Simulation summary

At the DFT-LDA level, ScNbO4 (scandium niobium oxide) (space group No. 12) shows a m_e* of 0.96 m0.